Simulation summary

When a sheet of ordered In0.5Ga0.5Cl3 is calculated with HSE (remark: doubtful: the cell and its end members may not have kept one structure), the alloy formation energy referenced to the corresponding InCl3 and GaCl3 sheets is 4.546 meV atom⁻¹.